r2SCAN+rVV10 gives triclinic Cl4 Ga1 Te3 [P1] a shear modulus of 4 GPa and a Young's modulus of 11 GPa.